Relaxed structures from a DFT study of these cases:
- tricarbonyl(trimethylenemethane)ruthenium adsorbed on a full inhibitor layer of aniline (bound by aniline → C6H6N* + ½ H2; 2.7 per nm²) on bare W(110)
- the reaction Ru(tmm)(CO)3 → Ru(tmm)(CO)2* + CO* (Ru(tmm)(CO)3 = tricarbonyl(trimethylenemethane)ruthenium) at a full inhibitor layer of aniline (bound by aniline → C6H6N* + ½ H2; 2.7 per nm²) on bare W(110)
- the reaction Ru(tmm)(CO)3 → C7H5O3Ru* + H* (by C-H scission; Ru(tmm)(CO)3 = tricarbonyl(trimethylenemethane)ruthenium) at a full inhibitor layer of aniline (bound by aniline → C6H6N* + ½ H2; 2.7 per nm²) on bare W(110)
- tricarbonyl(trimethylenemethane)ruthenium adsorbed on a full inhibitor layer of aniline (bound by aniline → C6H6N* + ½ H2; 2.7 per nm²), less one molecule per cell, on bare W(110)
- the reaction Ru(tmm)(CO)3 → C7H5O3Ru* + H* (by C-H scission; Ru(tmm)(CO)3 = tricarbonyl(trimethylenemethane)ruthenium) at a full inhibitor layer of aniline (bound by aniline → C6H6N* + ½ H2; 2.7 per nm²), less one molecule per cell, on bare W(110)

They can include metastable forms and reference structures, such as a clean host or a free molecule. Learned potentials proposed many of the starting structures, and made any amorphous part.

A slab (C31H30N4O3RuW84), relaxed in r2SCAN+rVV10 with the first 42 atoms held:
153
Lattice="12.9382 0 0 -5.9863 11.47 0 0 0 27.5" pbc="T T F"
W 3.862 0.273 6
W 11.586 0.819 6
W 6.373 1.365 6
W 1.159 1.912 6
W 8.883 2.458 6
W 3.669 3.004 6
W -1.545 3.55 6
W 6.179 4.096 6
W 0.965 4.643 6
W 8.69 5.189 6
W 3.476 5.735 6
W -1.738 6.281 6
W 5.986 6.827 6
W 0.772 7.374 6
W 8.497 7.92 6
W 3.283 8.466 6
W -1.931 9.012 6
W 5.793 9.558 6
W 0.579 10.104 6
W -4.635 10.651 6
W 3.09 11.197 6
W 0 0 8.235
W 7.724 0.546 8.235
W 2.51 1.092 8.235
W 10.235 1.639 8.235
W 5.021 2.185 8.235
W -0.193 2.731 8.235
W 7.531 3.277 8.235
W 2.317 3.823 8.235
W 10.042 4.37 8.235
W 4.828 4.916 8.235
W -0.386 5.462 8.235
W 7.338 6.008 8.235
W 2.124 6.554 8.235
W -3.09 7.101 8.235
W 4.635 7.647 8.235
W -0.579 8.193 8.235
W 7.145 8.739 8.235
W 1.931 9.285 8.235
W -3.283 9.832 8.235
W 4.441 10.378 8.235
W -0.772 10.924 8.235
W 3.872 0.272 10.444
W 0.76 7.403 10.433
W 3.287 8.452 10.445
W 0.59 10.108 10.432
W 3.114 11.169 10.419
W 11.591 0.839 10.461
W 6.351 1.363 10.464
W 1.153 1.916 10.526
W 8.888 2.462 10.479
W 3.638 3.013 10.479
W -1.55 3.552 10.452
W 6.2 4.077 10.46
W 0.964 4.647 10.494
W 8.695 5.184 10.479
W 3.461 5.744 10.485
W -1.754 6.291 10.479
W 5.996 6.819 10.463
W 8.493 7.92 10.496
W -1.936 9.022 10.487
W 5.809 9.553 10.518
W -4.629 10.653 10.506
W 7.851 0.532 12.584
W 10.257 1.712 12.606
W 4.846 4.864 12.633
W -0.387 5.517 12.556
W -0.604 8.244 12.629
W -3.285 9.803 12.645
W 4.406 10.415 12.581
W 2.629 1.071 12.69
W 5.033 2.156 12.653
W -0.179 2.768 12.685
W 7.51 3.279 12.715
W 9.99 4.364 12.672
W 7.301 5.993 12.657
W 2.07 6.568 12.658
W -3.034 7.107 12.726
W 4.624 7.628 12.716
W 7.099 8.735 12.706
W 1.924 9.243 12.676
W -0.688 10.93 12.706
W 12.785 0.007 12.831
W 2.275 3.906 12.856
N 6.287 2.145 14.366
N 2.674 5.57 14.411
C 6.634 0.746 14.55
N 0.989 3.141 14.463
N 9.958 5.684 14.465
C 4.05 5.988 14.581
C -5.085 10.395 14.639
C -3.743 11.079 14.575
C 8.053 0.479 14.744
C 1 1.742 14.694
C 0.11 9.804 14.749
C 2.483 10.541 14.666
C 2.284 1.07 14.801
C 4.992 4.909 14.818
C 6.408 5.26 14.849
C 5.821 7.689 14.812
C -0.363 11.188 14.844
H 9.052 5.444 14.856
C 6.84 6.627 14.87
C 4.409 7.366 14.878
C 1.538 9.461 14.851
C -0.229 1.081 15.018
H -0.672 6.97 15.022
H 7.91 9.374 15.024
H 3.509 10.355 15.01
H -2.944 10.556 15.104
C 6.683 11.142 15.078
H 6.041 2.629 15.23
H 0.583 3.696 15.214
H -0.566 9.062 15.181
H 8.659 1.194 15.292
H 11.857 1.678 15.326
H 7.076 4.532 15.303
H 2.139 5.501 15.274
H 6.078 8.613 15.317
H 4.63 4.051 15.378
C -2.013 5.354 15.443
H 7.743 6.857 15.426
H 3.72 8.012 15.408
H 2.992 1.483 15.514
H 1.807 8.621 15.483
H 5.847 10.635 15.544
H -1.211 11.44 15.475
C -0.834 6.084 15.626
H -2.61 8.967 16.135
H 9.771 3.695 16.17
C 10.68 4.274 16.31
H -3.516 7.412 16.447
C 0.067 5.744 16.636
H 0.938 6.371 16.798
C -2.977 8.254 16.861
C -1.355 3.933 17.303
C -0.179 4.665 17.476
O 1.543 0.554 17.792
H -1.29 10 17.943
H -1.568 3.092 17.954
C -2.246 8.061 18.073
O 6.217 8.053 18.147
C -4.259 10.934 18.087
H 0.519 4.407 18.263
C 7.261 8.471 18.367
H 9.527 6.324 18.633
C -1.671 9.248 18.623
Ru -3.918 9.146 18.683
C -2.869 7.182 19.01
H -1.201 9.2 19.597
H -2.437 7.079 19.998
C -4.144 9.547 20.538
O -4.24 9.764 21.657

A slab (C31H30N4O3RuW84), relaxed in r2SCAN+rVV10 with the first 42 atoms held:
153
Lattice="12.9382 0 0 -5.9863 11.47 0 0 0 27.5" pbc="T T F"
W 3.862 0.273 6
W 11.586 0.819 6
W 6.373 1.365 6
W 1.159 1.912 6
W 8.883 2.458 6
W 3.669 3.004 6
W -1.545 3.55 6
W 6.179 4.096 6
W 0.965 4.643 6
W 8.69 5.189 6
W 3.476 5.735 6
W -1.738 6.281 6
W 5.986 6.827 6
W 0.772 7.374 6
W 8.497 7.92 6
W 3.283 8.466 6
W -1.931 9.012 6
W 5.793 9.558 6
W 0.579 10.104 6
W -4.635 10.651 6
W 3.09 11.197 6
W 0 0 8.235
W 7.724 0.546 8.235
W 2.51 1.092 8.235
W 10.235 1.639 8.235
W 5.021 2.185 8.235
W -0.193 2.731 8.235
W 7.531 3.277 8.235
W 2.317 3.823 8.235
W 10.042 4.37 8.235
W 4.828 4.916 8.235
W -0.386 5.462 8.235
W 7.338 6.008 8.235
W 2.124 6.554 8.235
W -3.09 7.101 8.235
W 4.635 7.647 8.235
W -0.579 8.193 8.235
W 7.145 8.739 8.235
W 1.931 9.285 8.235
W -3.283 9.832 8.235
W 4.441 10.378 8.235
W -0.772 10.924 8.235
W 3.872 0.272 10.445
W 0.76 7.403 10.434
W 3.287 8.452 10.445
W 0.591 10.108 10.433
W 3.114 11.17 10.42
W 11.591 0.84 10.461
W 6.351 1.363 10.465
W 1.153 1.915 10.527
W 8.888 2.463 10.481
W 3.637 3.012 10.481
W -1.551 3.552 10.452
W 6.2 4.077 10.46
W 0.964 4.647 10.494
W 8.696 5.185 10.479
W 3.46 5.744 10.485
W -1.754 6.291 10.479
W 5.995 6.819 10.461
W 8.493 7.92 10.494
W -1.934 9.021 10.485
W 5.808 9.554 10.518
W -4.629 10.653 10.505
W 7.851 0.53 12.588
W 10.259 1.712 12.604
W 4.845 4.863 12.633
W -0.388 5.516 12.555
W -0.602 8.244 12.63
W -3.279 9.797 12.639
W 4.407 10.415 12.58
W 2.63 1.065 12.696
W 5.032 2.156 12.654
W -0.18 2.771 12.684
W 7.512 3.279 12.715
W 9.99 4.368 12.677
W 7.3 5.995 12.654
W 2.069 6.567 12.658
W -3.036 7.106 12.725
W 4.62 7.628 12.716
W 7.097 8.735 12.704
W 1.925 9.244 12.676
W -0.688 10.93 12.704
W 12.788 0.013 12.831
W 2.274 3.901 12.857
N 6.288 2.147 14.365
N 2.667 5.566 14.412
N 0.992 3.118 14.462
N 9.962 5.697 14.476
C 6.627 0.748 14.553
C 4.043 5.983 14.58
C -5.108 10.38 14.61
C -3.753 11.047 14.569
C 0.998 1.716 14.688
C 2.461 10.53 14.695
C 8.042 0.471 14.752
C 2.28 1.037 14.811
C 4.985 4.904 14.814
C 6.403 5.253 14.831
C 5.817 7.682 14.816
C 0.08 9.813 14.764
C -0.375 11.199 14.847
H 9.062 5.45 14.878
C 6.838 6.621 14.867
C 4.405 7.36 14.88
C 1.506 9.46 14.859
C -0.235 1.064 15.023
H 7.87 9.342 14.951
H 3.481 10.335 15.045
H -0.719 7.05 15.054
H -2.962 10.5 15.092
C 6.668 11.125 15.077
H 6.053 2.636 15.229
H 0.591 3.669 15.218
H -0.608 9.088 15.203
H 8.651 1.188 15.295
H 11.854 1.666 15.327
H 7.07 4.524 15.28
H 2.131 5.502 15.275
H 6.072 8.605 15.32
H 4.627 4.047 15.378
C -1.994 5.376 15.442
H 7.74 6.849 15.426
H 3.716 8.008 15.409
H 2.987 1.444 15.531
H 1.771 8.606 15.474
H 5.831 10.618 15.537
H -1.233 11.459 15.461
C -0.84 6.145 15.636
H 9.854 3.664 16.145
C -2.19 4.265 16.283
H -2.987 7.67 16.414
C 0.091 5.805 16.62
H -3.784 9.312 16.662
H 0.943 6.456 16.785
C -3.356 8.421 17.103
C -1.262 3.929 17.255
C -0.104 4.692 17.428
O 7.76 4.806 17.753
H -1.441 3.066 17.887
O 5.744 9.014 17.963
C 7.951 5.876 18.116
H 0.613 4.437 18.197
C 6.7 8.468 18.281
H -2.005 6.511 18.393
C -2.774 8.54 18.403
Ru 8.337 7.622 18.794
H -3.843 10.378 18.828
C -2.39 7.308 19.017
C -3.43 9.476 19.263
H -2.05 7.322 20.045
H -3.118 9.543 20.298
C 7.848 7.23 20.599
O 7.589 7.021 21.694

A slab (C24H24N4W84), relaxed in r2SCAN+rVV10 with the first 42 atoms held:
136
Lattice="12.9382 0 0 -5.9863 11.47 0 0 0 25" pbc="T T F"
W 3.862 0.273 6
W 11.586 0.819 6
W 6.373 1.365 6
W 1.159 1.912 6
W 8.883 2.458 6
W 3.669 3.004 6
W -1.545 3.55 6
W 6.179 4.096 6
W 0.965 4.643 6
W 8.69 5.189 6
W 3.476 5.735 6
W -1.738 6.281 6
W 5.986 6.827 6
W 0.772 7.374 6
W 8.497 7.92 6
W 3.283 8.466 6
W -1.931 9.012 6
W 5.793 9.558 6
W 0.579 10.104 6
W -4.635 10.651 6
W 3.09 11.197 6
W 0 0 8.235
W 7.724 0.546 8.235
W 2.51 1.092 8.235
W 10.235 1.639 8.235
W 5.021 2.185 8.235
W -0.193 2.731 8.235
W 7.531 3.277 8.235
W 2.317 3.823 8.235
W 10.042 4.37 8.235
W 4.828 4.916 8.235
W -0.386 5.462 8.235
W 7.338 6.008 8.235
W 2.124 6.554 8.235
W -3.09 7.101 8.235
W 4.635 7.647 8.235
W -0.579 8.193 8.235
W 7.145 8.739 8.235
W 1.931 9.285 8.235
W -3.283 9.832 8.235
W 4.441 10.378 8.235
W -0.772 10.924 8.235
W 3.871 0.272 10.445
W 0.76 7.403 10.433
W 3.287 8.452 10.444
W 0.59 10.108 10.432
W 3.114 11.17 10.418
W 11.591 0.84 10.461
W 6.351 1.363 10.464
W 1.153 1.915 10.527
W 8.889 2.463 10.479
W 3.637 3.012 10.481
W -1.551 3.552 10.452
W 6.199 4.077 10.46
W 0.964 4.647 10.494
W 8.695 5.185 10.479
W 3.461 5.743 10.485
W -1.754 6.29 10.479
W 5.996 6.819 10.462
W 8.493 7.92 10.494
W -1.935 9.022 10.485
W 5.809 9.553 10.517
W -4.628 10.653 10.507
W 7.851 0.531 12.583
W 10.258 1.713 12.605
W 4.846 4.865 12.635
W -0.388 5.516 12.555
W -0.603 8.244 12.629
W -3.282 9.8 12.645
W 4.407 10.415 12.579
W 2.631 1.066 12.7
W 5.033 2.158 12.653
W -0.179 2.77 12.685
W 7.512 3.28 12.714
W 9.99 4.367 12.674
W 7.3 5.995 12.656
W 2.069 6.566 12.658
W -3.038 7.108 12.722
W 4.621 7.629 12.715
W 7.099 8.734 12.704
W 1.924 9.243 12.674
W -0.688 10.931 12.704
W 12.79 0.012 12.827
W 2.275 3.902 12.858
N 6.296 2.155 14.362
N 2.672 5.565 14.413
C 6.635 0.757 14.55
N 0.994 3.124 14.463
N 9.954 5.7 14.463
C 4.047 5.985 14.583
C -5.099 10.382 14.628
C -3.747 11.051 14.586
C 8.052 0.479 14.743
C 1.003 1.722 14.691
C 2.471 10.538 14.671
C 2.283 1.042 14.817
C 4.994 4.912 14.821
C 5.812 7.694 14.82
C 0.09 9.822 14.763
C -0.365 11.207 14.846
C 6.41 5.269 14.852
H 9.052 5.46 14.862
C 6.838 6.638 14.877
C 4.401 7.365 14.879
C 1.517 9.466 14.852
C -0.232 1.07 15.016
H 7.885 9.352 14.99
H 3.494 10.344 15.018
H -0.752 7.082 15.054
H -2.964 10.505 15.122
C 6.672 11.131 15.073
H 6.046 2.641 15.224
H 0.592 3.675 15.219
H -0.596 9.097 15.204
H 8.664 1.193 15.289
H 11.856 1.672 15.318
H 7.081 4.543 15.304
H 2.133 5.504 15.275
H 6.062 8.62 15.324
H 4.636 4.052 15.38
C -2.009 5.397 15.441
H 7.743 6.871 15.429
H 3.705 8.011 15.399
H 2.991 1.456 15.531
H 1.782 8.621 15.479
H 5.83 10.627 15.528
H -1.223 11.469 15.458
C -0.865 6.177 15.638
H 9.856 3.671 16.133
C -2.198 4.285 16.281
C 0.066 5.846 16.624
H 0.916 6.501 16.787
C -1.271 3.958 17.256
C -0.122 4.733 17.432
H -1.441 3.093 17.887
H 0.598 4.481 18.201

A slab (C31H30N4O3RuW84), relaxed in r2SCAN+rVV10 with the first 42 atoms held:
153
Lattice="12.9382 0 0 -5.9863 11.47 0 0 0 27.5" pbc="T T F"
W 3.862 0.273 6
W 11.586 0.819 6
W 6.373 1.365 6
W 1.159 1.912 6
W 8.883 2.458 6
W 3.669 3.004 6
W -1.545 3.55 6
W 6.179 4.096 6
W 0.965 4.643 6
W 8.69 5.189 6
W 3.476 5.735 6
W -1.738 6.281 6
W 5.986 6.827 6
W 0.772 7.374 6
W 8.497 7.92 6
W 3.283 8.466 6
W -1.931 9.012 6
W 5.793 9.558 6
W 0.579 10.104 6
W -4.635 10.651 6
W 3.09 11.197 6
W 0 0 8.235
W 7.724 0.546 8.235
W 2.51 1.092 8.235
W 10.235 1.639 8.235
W 5.021 2.185 8.235
W -0.193 2.731 8.235
W 7.531 3.277 8.235
W 2.317 3.823 8.235
W 10.042 4.37 8.235
W 4.828 4.916 8.235
W -0.386 5.462 8.235
W 7.338 6.008 8.235
W 2.124 6.554 8.235
W -3.09 7.101 8.235
W 4.635 7.647 8.235
W -0.579 8.193 8.235
W 7.145 8.739 8.235
W 1.931 9.285 8.235
W -3.283 9.832 8.235
W 4.441 10.378 8.235
W -0.772 10.924 8.235
W 6.355 1.356 10.449
W 3.649 3.018 10.445
W 0.766 7.391 10.437
W 3.287 8.449 10.432
W 0.59 10.099 10.43
W 3.119 11.177 10.422
W 3.863 0.258 10.46
W 11.605 0.852 10.478
W 1.147 1.925 10.485
W 8.892 2.467 10.499
W -1.577 3.557 10.485
W 6.211 4.074 10.453
W 0.952 4.635 10.494
W 8.685 5.188 10.498
W 3.466 5.75 10.473
W -1.769 6.288 10.475
W 5.998 6.829 10.474
W 8.491 7.932 10.521
W -1.933 9.026 10.477
W 5.797 9.55 10.503
W -4.638 10.648 10.486
W 7.849 0.524 12.588
W 2.573 1.111 12.565
W 5.051 2.135 12.613
W 4.858 4.831 12.616
W -0.334 5.519 12.576
W -0.591 8.197 12.619
W 4.394 10.395 12.56
W 12.875 0.03 12.686
W 10.237 1.68 12.701
W 7.496 3.255 12.709
W 2.318 3.784 12.743
W 7.262 6.003 12.676
W 2.127 6.535 12.653
W -3.022 7.129 12.689
W 4.618 7.623 12.737
W 1.94 9.223 12.658
W -0.688 10.896 12.699
W -0.241 2.878 12.841
W 9.978 4.38 12.774
W 7.079 8.773 12.789
W -3.289 9.815 12.788
H -0.086 4.358 13.979
N 1.354 2.374 14.305
C 1.327 0.915 14.42
N 6.193 2.032 14.377
C 10.996 2.676 14.434
N 2.569 5.413 14.401
C 6.569 0.637 14.514
H 12.117 0.771 14.55
H -1.87 3.788 14.511
N 9.866 5.883 14.486
C 3.942 5.813 14.615
C 0.141 9.676 14.647
C 2.559 0.155 14.688
C 7.99 0.417 14.741
C 6.987 10.302 14.741
C 2.471 10.499 14.665
C 4.877 4.733 14.796
C 6.301 5.046 14.784
H 8.914 5.689 14.763
C 1.572 9.382 14.818
C -0.386 11.043 14.811
C 6.771 6.401 14.879
H -0.474 6.671 14.869
C 4.34 7.181 14.897
C 5.757 7.467 14.866
C -4.728 9.508 14.853
C 0.104 0.299 14.96
H -0.523 8.903 15.048
C -3.471 10.21 14.977
H 3.502 10.327 14.998
H 3.403 0.71 15.074
H 1.449 2.824 15.218
H 6.966 4.281 15.181
H 1.98 5.43 15.234
H 6.078 9.909 15.17
H 8.533 1.161 15.307
H 5.997 2.496 15.264
H 4.51 3.825 15.259
H 3.669 7.845 15.429
H 8.178 8.551 15.364
H 6.029 8.319 15.465
H 1.847 8.552 15.461
H -1.166 11.224 15.542
H 7.606 6.585 15.55
H -2.691 9.767 15.584
C -2.364 6.055 15.702
C -1.035 6.479 15.786
H 10.2 0.367 15.875
C 11.087 2.338 15.858
H -0.438 3.91 16.276
C 10.588 1.148 16.512
C -1.04 3.129 16.729
H 8.873 5.451 16.877
C 9.897 5.813 16.908
C -0.417 6.669 17.016
H 0.613 7.01 17.043
Ru -0.255 1.016 17.134
H 10.01 1.286 17.421
C 1.602 1.453 17.386
O 2.688 1.77 17.58
C 6.799 10.634 17.569
H -1.43 3.404 17.703
O 6.833 9.537 17.9
C -2.427 6.015 18.135
C -1.108 6.448 18.202
C -0.685 1.459 18.923
H -2.985 5.826 19.045
H -0.628 6.611 19.159
O 11.994 1.707 20.01

A slab (C31H30N4O3RuW84), relaxed in r2SCAN+rVV10 with the first 42 atoms held:
153
Lattice="12.9382 0 0 -5.9863 11.47 0 0 0 27.5" pbc="T T F"
W 3.862 0.273 6
W 11.586 0.819 6
W 6.373 1.365 6
W 1.159 1.912 6
W 8.883 2.458 6
W 3.669 3.004 6
W -1.545 3.55 6
W 6.179 4.096 6
W 0.965 4.643 6
W 8.69 5.189 6
W 3.476 5.735 6
W -1.738 6.281 6
W 5.986 6.827 6
W 0.772 7.374 6
W 8.497 7.92 6
W 3.283 8.466 6
W -1.931 9.012 6
W 5.793 9.558 6
W 0.579 10.104 6
W -4.635 10.651 6
W 3.09 11.197 6
W 0 0 8.235
W 7.724 0.546 8.235
W 2.51 1.092 8.235
W 10.235 1.639 8.235
W 5.021 2.185 8.235
W -0.193 2.731 8.235
W 7.531 3.277 8.235
W 2.317 3.823 8.235
W 10.042 4.37 8.235
W 4.828 4.916 8.235
W -0.386 5.462 8.235
W 7.338 6.008 8.235
W 2.124 6.554 8.235
W -3.09 7.101 8.235
W 4.635 7.647 8.235
W -0.579 8.193 8.235
W 7.145 8.739 8.235
W 1.931 9.285 8.235
W -3.283 9.832 8.235
W 4.441 10.378 8.235
W -0.772 10.924 8.235
W 3.873 0.274 10.441
W 6.178 4.081 10.438
W 0.759 7.401 10.431
W 3.289 8.453 10.44
W 0.591 10.103 10.433
W 3.118 11.188 10.442
W 11.596 0.839 10.458
W 6.36 1.375 10.484
W 1.151 1.915 10.527
W 8.886 2.457 10.502
W 3.64 3.008 10.471
W -1.55 3.546 10.46
W 0.967 4.647 10.487
W 8.682 5.175 10.49
W 3.459 5.747 10.484
W -1.752 6.287 10.466
W 5.997 6.819 10.465
W 8.489 7.922 10.477
W -1.934 9.021 10.474
W 5.805 9.557 10.513
W -4.629 10.652 10.499
W 4.86 4.848 12.617
W -0.372 5.529 12.568
W 7.301 6.006 12.642
W -0.617 8.223 12.633
W 1.937 9.244 12.644
W -3.301 9.795 12.618
W 4.409 10.411 12.59
W 7.827 0.481 12.66
W 2.618 1.051 12.7
W 10.277 1.694 12.674
W 5.021 2.161 12.675
W -0.148 2.779 12.679
W 10.074 4.458 12.679
W 2.084 6.55 12.65
W -3.071 7.146 12.679
W 4.621 7.64 12.707
W 7.079 8.742 12.711
W -0.699 10.919 12.684
W 12.789 0.007 12.818
W 7.563 3.226 12.79
W 2.31 3.897 12.846
C 9.098 2.957 14.067
N 6.145 2.002 14.407
N 2.721 5.538 14.395
N -3.002 5.843 14.432
N 1.072 3.097 14.451
C 6.484 0.597 14.575
C 4.083 5.99 14.573
C -5.121 10.371 14.63
C -3.756 11.004 14.577
C 1.071 1.692 14.664
C -0.034 9.656 14.66
C 7.889 0.313 14.816
C 2.327 0.988 14.825
C 5.072 4.964 14.826
C 5.752 7.795 14.829
C 1.392 9.319 14.841
C 2.325 10.395 14.812
C -0.514 11.039 14.823
O 9.844 2.443 14.939
H -0.633 4.818 14.874
H 9.053 5.678 14.907
C 6.807 6.783 14.915
C 4.359 7.386 14.861
C -0.193 1.085 14.985
C 6.452 5.406 15.004
H -0.723 8.894 15.048
H 7.84 9.343 14.998
H -2.985 10.417 15.084
C 6.674 11.153 15.07
H 7.224 4.651 15.222
H 3.336 10.212 15.183
H 8.501 1.04 15.337
H 11.915 1.709 15.295
H 6.098 2.531 15.274
H 0.746 3.629 15.255
H 2.179 5.527 15.256
H 5.946 8.734 15.332
H 4.73 4.081 15.355
C -2.076 6.273 15.418
H 7.749 7.083 15.352
H 3.62 7.989 15.372
H 1.621 8.418 15.398
H 3.057 1.386 15.523
C -0.822 5.676 15.532
H 5.808 10.686 15.521
H -1.358 11.271 15.461
H -3.398 7.757 16.238
C -2.431 7.274 16.33
C 0.041 6.04 16.562
H 0.978 5.513 16.709
C -1.557 7.653 17.338
C 8.862 4.442 17.437
H 4.781 6.712 17.427
H 7.001 7.869 17.447
C 6.372 3.225 17.51
Ru 7.046 4.972 17.458
C -0.316 7.033 17.464
O 9.95 4.117 17.618
O 5.947 2.168 17.706
H -1.846 8.433 18.034
C 5.174 6.018 18.162
C 7.344 7.118 18.151
H 0.355 7.309 18.268
H 4.457 5.365 18.644
H 8.304 7.299 18.618
C 6.374 6.35 18.854
C 6.942 5.249 19.593
H 6.274 4.557 20.091
H 7.907 5.387 20.067

A slab (C31H30N4O3RuW84), relaxed in r2SCAN+rVV10 with the first 42 atoms held:
153
Lattice="12.9382 0 0 -5.9863 11.47 0 0 0 27.5" pbc="T T F"
W 3.862 0.273 6
W 11.586 0.819 6
W 6.373 1.365 6
W 1.159 1.912 6
W 8.883 2.458 6
W 3.669 3.004 6
W -1.545 3.55 6
W 6.179 4.096 6
W 0.965 4.643 6
W 8.69 5.189 6
W 3.476 5.735 6
W -1.738 6.281 6
W 5.986 6.827 6
W 0.772 7.374 6
W 8.497 7.92 6
W 3.283 8.466 6
W -1.931 9.012 6
W 5.793 9.558 6
W 0.579 10.104 6
W -4.635 10.651 6
W 3.09 11.197 6
W 0 0 8.235
W 7.724 0.546 8.235
W 2.51 1.092 8.235
W 10.235 1.639 8.235
W 5.021 2.185 8.235
W -0.193 2.731 8.235
W 7.531 3.277 8.235
W 2.317 3.823 8.235
W 10.042 4.37 8.235
W 4.828 4.916 8.235
W -0.386 5.462 8.235
W 7.338 6.008 8.235
W 2.124 6.554 8.235
W -3.09 7.101 8.235
W 4.635 7.647 8.235
W -0.579 8.193 8.235
W 7.145 8.739 8.235
W 1.931 9.285 8.235
W -3.283 9.832 8.235
W 4.441 10.378 8.235
W -0.772 10.924 8.235
W 3.874 0.273 10.438
W 6.169 4.082 10.447
W 0.758 7.4 10.429
W 3.284 8.451 10.442
W 0.59 10.103 10.429
W 3.114 11.188 10.441
W 11.594 0.838 10.46
W 6.36 1.375 10.481
W 1.151 1.914 10.525
W 8.885 2.456 10.501
W 3.644 3.012 10.484
W -1.548 3.542 10.453
W 0.969 4.649 10.49
W 8.688 5.171 10.477
W 3.47 5.74 10.505
W -1.749 6.286 10.467
W 5.994 6.819 10.465
W 8.493 7.927 10.475
W -1.933 9.02 10.474
W 5.805 9.559 10.513
W -4.634 10.648 10.502
W -0.377 5.526 12.563
W 7.286 6.019 12.605
W -0.618 8.215 12.634
W 1.932 9.252 12.641
W -3.299 9.784 12.616
W 4.406 10.413 12.589
W 7.824 0.489 12.662
W 2.621 1.045 12.686
W 10.282 1.695 12.664
W 5.031 2.148 12.677
W -0.148 2.783 12.676
W 10.064 4.448 12.672
W 4.886 4.852 12.678
W 2.058 6.56 12.675
W -3.062 7.136 12.685
W 4.598 7.656 12.689
W -0.7 10.915 12.68
W 12.789 0 12.821
W 7.558 3.22 12.788
W 2.314 3.905 12.833
W 7.074 8.712 12.754
C 9.104 2.963 14.071
N 6.118 2.002 14.434
N 1.083 3.102 14.426
N 2.707 5.571 14.409
N -3.016 5.826 14.423
C 6.468 0.6 14.585
C 4.068 6.041 14.562
C -0.029 9.655 14.644
C -5.133 10.376 14.632
C -3.767 11.004 14.562
C 1.08 1.702 14.661
H 4.795 4.015 14.716
C 6.471 5.465 14.737
C 7.876 0.32 14.817
C 2.328 0.983 14.806
C 6.819 6.88 14.792
C 4.34 7.432 14.85
C 5.723 7.854 14.825
C 1.395 9.322 14.838
C 2.321 10.404 14.81
C -0.52 11.032 14.82
H 9.025 5.648 14.865
C -0.185 1.099 14.986
O 9.777 2.498 15.016
C 5.07 5.056 15.012
H -0.713 8.882 15.016
H 7.826 9.353 15.012
H -2.992 10.414 15.062
C 6.671 11.169 15.074
H 0.79 3.66 15.223
H 7.2 4.8 15.192
H 3.331 10.228 15.185
H 8.486 1.049 15.338
H 11.923 1.723 15.297
H 6.021 2.516 15.315
H -1.123 4.212 15.297
H 2.197 5.497 15.29
H 7.701 7.134 15.376
H 3.604 8.033 15.364
H 1.623 8.427 15.406
H 5.907 8.778 15.357
H -1.374 11.254 15.449
H 3.072 1.373 15.49
C -2.077 6.098 15.469
H 5.806 10.712 15.534
C -1.095 5.169 15.807
H -2.952 7.993 15.955
C -2.174 7.279 16.209
H 7.308 3.158 16.791
C -0.182 5.446 16.823
H 0.557 4.704 17.111
C 3.247 3.498 17.162
Ru 4.761 4.59 17.241
C -1.264 7.552 17.222
O 2.278 2.878 17.316
H 7.487 5.572 17.281
C 6.483 3.099 17.497
C -0.25 6.646 17.52
C 3.766 6.124 17.614
H 6.19 2.095 17.785
H -1.34 8.481 17.776
O 3.178 7.068 17.932
C 6.704 5.456 18.021
H 0.465 6.863 18.303
C 6.379 4.142 18.471
H 6.573 6.286 18.705
C 5.241 4.064 19.334
H 4.872 3.088 19.626
H 5.063 4.867 20.038
